triclinic Mo2O15P4Pb2 (space group P-1) by r²SCAN+U → formation energy -2.13 eV per atom
LaZrO2 (space group P-3m1) by r2SCAN → formation energy -2.75 eV per atom